DFT results

Formula & Case & Method & Remark & Shortest adsorbate-to-substrate O–Mo bond distance [Å] & Shortest adsorbate-to-substrate C–Mo bond distance [Å] & Longest O–C bond in the adsorbed species [Å] & C–H bond distance in the adsorbate [Å] & O–H bond distance in the adsorbate [Å] \\
\hline
adsorbed HCOOH on Mo(321) (cyclopentadienyl precoverage 2.4 nm⁻²) & supercell area of 1.67 nm² & rev-vdW-DF2 & the layer has a lower arrangement that the search missed & 2.19 & 2.35 & 1.49 & 1.12 & 1.00 \\